First-principles data

single Ge atom adsorbed on Ni(100) | RPBE | energy change on exchange with a surface atom: 0.524 eV